Computed values

tetragonal Al2HgS4 (#112)
functional: an optimally tuned hybrid with spin-orbit coupling
calculated E_gap: 3.5 eV

orthorhombic Pa2Pt2Y2Ce7O24(123) surface (#71)
functional: r2SCAN
E_ads(NH3) on a metal or metalloid ion: -2.37 eV